Calculated properties

Calculations on Zr2TiN4 (#62) with Meep, on r²SCAN with the gap of HSE06 yield a WGP extinction ratio at 248 nm of 46.0 dB and a transmission of the wire grid at 248 nm of 39 %.
With Meep, on r²SCAN with the gap of VASP's r²SCAN, we obtain for Cs4MgZn5Te8 (#23) (gap: own, wavelength: 248, period: 100, width: 30, height: 150) a WGP extinction ratio at 248 nm of 39.2 dB and a transmission of the wire grid at 248 nm of 43 %.
Calculations on Sc2Zr3N6 (C2/m) with Meep, on r²SCAN with the gap of HSE06 yield a WGP extinction ratio at 248 nm of 28.2 dB and a transmission of the wire grid at 248 nm of 47 %.
With Meep, on r²SCAN+D4, we obtain for Hf4C3F2 (#164) a WGP extinction ratio at 248 nm of 29.5 dB and a transmission of the wire grid at 248 nm of 46 %.
Calculations on Zr2Al4C5 (R-3m) with Meep, on r²SCAN+D4 yield a WGP extinction ratio at 248 nm of 44.5 dB and a transmission of the wire grid at 248 nm of 41 %.
With Meep, on r²SCAN with the gap of HSE06, we obtain for Ag2GaAlSe4 (I-4) a WGP extinction ratio at 248 nm of 32.7 dB and a transmission of the wire grid at 248 nm of 42 %.
With Meep, on r²SCAN, we obtain for La6Ni6P17 (#217) a WGP extinction ratio at 248 nm of 35.2 dB and a transmission of the wire grid at 248 nm of 44 %.
With Meep, on r²SCAN with the gap of HSE06, we obtain for Pt5P5HS5Cl2 (#9) a WGP extinction ratio at 248 nm of 58.1 dB and a transmission of the wire grid at 248 nm of 41 %.
Calculations on WPt (#51) with Meep, on r²SCAN+rVV10 yield a WGP extinction ratio at 248 nm of 33.4 dB and a transmission of the wire grid at 248 nm of 53 %.
With Meep, on r²SCAN with the gap of HSE06, we obtain for SnIF (#4) a WGP extinction ratio at 248 nm of 45.9 dB and a transmission of the wire grid at 248 nm of 39 %.
Calculations on Sr3PbMg2Mo2O12 (#86) (gap: HSE06, wavelength: 248, period: 100, width: 30, height: 150) with Meep, on PBEsol with the gap of HSE06 yield a WGP extinction ratio at 248 nm of 20.4 dB and a transmission of the wire grid at 248 nm of 45 %.
With Meep, on r²SCAN with the gap of HSE06, we obtain for Al3Te5 (#4) (gap: HSE06, wavelength: 248, period: 100, width: 30, height: 150) a WGP extinction ratio at 248 nm of 42.0 dB and a transmission of the wire grid at 248 nm of 40 %.